First-principles data

Within HISS, ordered ZrIn$_{0.5}$Al$_{0.5}$ (P4/mmm) (-0.5% (100) biaxial strain) is found to have a mean atomic volume of 20.3 Å³ per atom.
Within vdW-DF-C09, VNbWC3 (I4mm) (+1.5% uniaxial strain along [100], other dimensions held) is found to have a DOS within ~0.2 eV of E$_{F}$ of 0.478 states/eV per atom.
Within PET-MAD-S 1.6 (machine-learned potential), zinc titanium nitride (I$\bar{4}$2d) is found to have a formation energy per atom of -1.09 eV per atom.
corundum-type diiridium trioxide was studied in r2SCAN+D3(BJ)-ATM, where its electron band mass equals 2.83 m_e.